With r2SCAN+rVV10, we obtain for a lone Cu adatom on stepped Re(0001) at the B step (triangular microfacet) an energy at the step's foot relative to the terrace of -0.452 eV.